Calculated properties

Q: What does transition-state theory on r²SCAN+rVV10 give for the reaction O-H* + HfCp(OMe)3 → O-Hf(C5H5)(OMe)2* + MeOH (HfCp(OMe)3 = (cyclopentadienyl)trimethoxohafnium) on methylated amorphous SiO₂ with 2.8 Si-CH₃/nm² and 1.4 OH/nm² (model of SiOCH) (1.45 nm² slab cell, gas phase at 10 Pa) (remark: not checked against measurements; one patch of a glass that a learned potential made; the slab may have a lower form)?
A: The k_B T² d ln k_des/dT for the gaseous product at 250 °C is 0.49 eV, the lg(A/s⁻¹), desorption of the gaseous product, T = 250 °C is 17.0 and the log10 of the first-order rate constant for desorption of the gaseous product in s⁻¹ at 250 °C is 12.3.